DFT results

r²SCAN+rVV10 run on AgRh3NiPt4 [No. 42] finished: density of states within about 0.4 eV of the Fermi level = 1.087 states/eV per atom, spin polarisation near the Fermi level = -30.13 %, largest spin moment on one atom = 1.107 μB
DFT (PBEsol) run on In2Ga2BAs5 [No. 160], Si_{As} center (next to 1 Ga and 3 In), 5% Si-doped finished: density of states within about 0.4 eV of the Fermi level = 0.101 states/eV per atom
hybrid DFT (HSE06) run on WMo2SnS8 [No. 156], neutral v_{S} center (site 3 of 8), 36-atom supercell (remark: doubtful: the cells may differ in a second way, such as a distortion that only some of them made, so their differences needn't come from the stated change) finished: density of states within about 0.4 eV of the Fermi level = 0.011 states/eV per atom
DFT (PBEsol) run on Ir4NiCuGa2 [P4/mmm], neutral Ni-on-Ga antisite (site 2 of 2), 32-atom cell finished: density of states within about 0.4 eV of the Fermi level = 0.972 states/eV per atom, spin polarisation near the Fermi level = -5.89 %, net spin moment of the cell = 6.038 μB, largest spin moment on one atom = 0.707 μB